Co7Ag (Fm-3m), on the lattice of Rh7Ag by BEEF-vdW => magnetization M 1.6 μB/atom
cubic Cr3Co (Pm-3n) by DFT-HSE06 => magnetization M 0.7 μB/atom
orthorhombic ordered MnGa0.25Al0.75 (Pmmm), spins alternating (100) planes by DFT-r2SCAN => magnetization M 0.0 μB/atom
monoclinic Fe3Pd (P2/m) by BEEF-vdW => magnetization M 2.1 μB/atom
Ti8Co6PdPt (P2/m) by AM05 => magnetization M 0.2 μB/atom
Ti4RhCo3 (P4/mmm) by WC => magnetization M 0.4 μB/atom
tetragonal Nb2MnPd9 (P4/mmm) by DFT-PBEsol => magnetization M 0.4 μB/atom
Ti8CoPd3 (P4/mmm) by DFT-PBEsol => magnetization M 0.0 μB/atom
K2NiF4-type Sr2CrO4, spins up-up-down by BLYP => magnetization M 0.1 μB/atom
NbCo4Ti5 (P4/mmm) by TPSS => magnetization M 0.3 μB/atom
orthorhombic VGeO4 (Pmmn) by DFT-HSE06 => magnetization M 0.2 μB/atom
rhombohedral La2FeRhO6 (R-3) by DFT (LDA) => magnetization M 0.0 μB/atom
tetragonal MoCrPt6 (P4/mmm) by BEEF-vdW => magnetization M 0.5 μB/atom
tetragonal MnCuCo4Sn2 (P4/mmm), +0.75% biaxial strain in the (001) plane by DFT-HSE06 (remark: doubtful: it relaxed to a cell whose proportions differ from the given one's by over 8%) => magnetization M 1.4 μB/atom
K2NiF4-type Sr2VO4, +1.5% biaxial strain in the (001) plane, other dimensions held by mBEEF => magnetization M 0.1 μB/atom
tetragonal BaNi3Si (P4/nmm), on the lattice of BaAu3Si by DFT-PBEsol => magnetization M 0.1 μB/atom
rhombohedral CrCoF6 (R-3) by TM => magnetization M 0.1 μB/atom
Fe2Cr3O12 (P21/c) by DFT-HSE06 (remark: not the ground state) => magnetization M 0.6 μB/atom
tetragonal Pu2Rh2In (P4/mbm) by TM => magnetization M 2.0 μB/atom
orthorhombic MnFeGe (Pmmn), at 6 GPa by DFT (LDA) => magnetization M 1.5 μB/atom
trigonal Gd2CN2O2 (P-3m1), +1.6% biaxial strain in the (0001) plane, other dimensions held by DFT-r2SCAN => magnetization M 2.0 μB/atom
orthorhombic MnFeCo6 (Cmmm) by DFT-r2SCAN => magnetization M 2.2 μB/atom
tetragonal GdCoPb5 (P4/mmm) by DFT-PBEsol => magnetization M 1.1 μB/atom
Co2PtNiSi4 (Amm2) by DFT (LDA) => magnetization M 0.0 μB/atom